Crystal & Space group & Case & Theory & N(E) within ~0.2 eV of E$_{F}$ [states/eV per atom] & Strain energy per atom [meV atom⁻¹] & Uniaxial stress (tension positive) [GPa] \\
\hline
Nb$_{2}$Ni$_{2}$Zn$_{3}$ intermetallic & C2/m & uniaxial strain ε = +2% along [010] & r2SCAN & 0.614 & 2.255 & 2.750 \\